GFN1-xTB (tight binding) run on lonsdaleite-type Sn finished: Voigt–Reuss–Hill shear modulus = 20.73 GPa, E_VRH = 55.54 GPa, single-crystal elastic constant C11 = 88.04 GPa, single-crystal elastic constant C12 = 46.34 GPa, single-crystal elastic constant C13 = 39.33 GPa, single-crystal elastic constant C33 = 94.27 GPa [experimental value: Sn (β (tetragonal), I41/amd): shear modulus = 20.6 GPa; Sn (β, I41/amd): Young's modulus = 49.9 GPa (293 K)]
MACE-MPA-0 (machine-learned potential) run on CuH₂Li (R3̄m), started as C2/m finished: Voigt–Reuss–Hill shear modulus = 18.90 GPa, E_VRH = 45.92 GPa, ΔE relative to P4/mmm = 1.78 meV per atom, isotropic Poisson ratio (VRH) = 0.215, polycrystalline longitudinal sound velocity = 4.022 km/s, transverse elastic wave velocity in the polycrystal = 2.424 km/s
MACE-MPA-0 (machine-learned potential) run on ordered NiAs₀.₅Sb₀.₅ (P6̄m2) finished: Voigt–Reuss–Hill shear modulus = 49.33 GPa, E_VRH = 129.9 GPa, single-crystal elastic constant C11 = 187.7 GPa, single-crystal elastic constant C12 = 104.6 GPa, single-crystal elastic constant C13 = 73.93 GPa, single-crystal elastic constant C33 = 183.9 GPa
GFN1-xTB (tight binding) run on Ge finished: Voigt–Reuss–Hill shear modulus = 33.36 GPa, E_VRH = 86.26 GPa, single-crystal elastic constant C11 = 104.5 GPa, single-crystal elastic constant C12 = 51.88 GPa, single-crystal elastic constant C44 = 39.07 GPa, isotropic Poisson ratio (VRH) = 0.293 [experimental value: shear modulus = 56.46 GPa, Young's modulus = 132 GPa, C11 = 128.4 GPa (single crystal), C12 = 48.3 GPa (diamond, 300 K), C44 = 66.7 GPa (cubic, single crystal), Poisson's ratio = 0.26 (diamond, 300 K)]
SevenNet-0 (machine-learned potential) run on Sc2GaAlO6 (Cm) finished: Voigt–Reuss–Hill shear modulus = 64.78 GPa, E_VRH = 170.6 GPa, isotropic Poisson ratio (VRH) = 0.317, polycrystalline longitudinal sound velocity = 7.617 km/s, transverse elastic wave velocity in the polycrystal = 3.947 km/s, elastic Debye temperature θD = 586.4 K
PET-OMat-S (machine-learned potential) run on NbSi₄TaTi₂ (Pmmm) finished: Voigt–Reuss–Hill shear modulus = 56.74 GPa, E_VRH = 150.6 GPa
MACE-MPA-0 (machine-learned potential) run on Cd₇S₅Se₂ (R3m) finished: Voigt–Reuss–Hill shear modulus = 13.75 GPa, E_VRH = 37.60 GPa, single-crystal elastic constant C11 = 71.29 GPa, single-crystal elastic constant C12 = 37.62 GPa, single-crystal elastic constant C13 = 32.49 GPa, single-crystal elastic constant C33 = 77.59 GPa
PET-OMat-S (machine-learned potential) run on B2 NiSi (Pm3̄m) finished: Voigt–Reuss–Hill shear modulus = 10.51 GPa, E_VRH = 30.90 GPa, ΔE relative to P213 = 119.8 meV per atom, isotropic Poisson ratio (VRH) = 0.470 [experimental value: NiSi (Pnma): Young's modulus = 132 GPa (average in polycrystalline thin film)]
MACE-MPA-0 (machine-learned potential) run on HfO₆TaZr (P3̄m1), P-3m1 order with 33% unlike pairs finished: Voigt–Reuss–Hill shear modulus = 89.76 GPa, E_VRH = 241.7 GPa, Γ-point frequency of the computational cell's topmost phonon branch = 569.5 cm-1, relative energy E_rel (reference: P3m1 ordering) = 4.829 meV per atom
MACE-MPA-0 (machine-learned potential) run on MnFePd3Pt3 (P2/m) finished: Voigt–Reuss–Hill shear modulus = 79.38 GPa, E_VRH = 209.6 GPa, isotropic Poisson ratio (VRH) = 0.320, polycrystalline longitudinal sound velocity = 4.632 km/s, transverse elastic wave velocity in the polycrystal = 2.383 km/s, elastic Debye temperature θD = 321.6 K
PET-OMat-S (machine-learned potential) run on AsCd₃P (Cmme) finished: Voigt–Reuss–Hill shear modulus = 15.17 GPa, E_VRH = 41.15 GPa
PET-OMat-S (machine-learned potential) run on AlGaInSb₃ (P6₃mc) finished: Voigt–Reuss–Hill shear modulus = 23.12 GPa, E_VRH = 58.72 GPa, single-crystal elastic constant C11 = 75.08 GPa, single-crystal elastic constant C12 = 31.23 GPa, single-crystal elastic constant C13 = 19.70 GPa, single-crystal elastic constant C33 = 91.28 GPa
SevenNet-0 (machine-learned potential) run on In₂O₇Os₂ (Fd3̄m) finished: Voigt–Reuss–Hill shear modulus = 67.74 GPa, E_VRH = 180.3 GPa, single-crystal elastic constant C11 = 273.1 GPa, single-crystal elastic constant C12 = 130.5 GPa, single-crystal elastic constant C44 = 65.46 GPa, isotropic Poisson ratio (VRH) = 0.331
GGA-PBE run on CsHgSb (P6₃/mmc) finished: Voigt–Reuss–Hill shear modulus = 10.90 GPa, E_VRH = 27.51 GPa, single-crystal elastic constant C11 = 48.87 GPa, single-crystal elastic constant C12 = 22.24 GPa, single-crystal elastic constant C13 = 6.16 GPa, single-crystal elastic constant C33 = 24.21 GPa
SevenNet-0+D3(BJ) (machine-learned potential) run on ordered InSe₀.₅S₀.₅ (P6̄m2) finished: Voigt–Reuss–Hill shear modulus = 13.90 GPa, E_VRH = 36.92 GPa, single-crystal elastic constant C11 = 71.20 GPa, single-crystal elastic constant C12 = 33.34 GPa, single-crystal elastic constant C13 = 15.73 GPa, single-crystal elastic constant C33 = 55.96 GPa
PET-OMat-S (machine-learned potential) run on B2 CoGa (Pm-3m) finished: Voigt–Reuss–Hill shear modulus = 58.42 GPa, E_VRH = 157.3 GPa, single-crystal elastic constant C11 = 204.9 GPa, single-crystal elastic constant C12 = 154.1 GPa, single-crystal elastic constant C44 = 100.9 GPa, isotropic Poisson ratio (VRH) = 0.347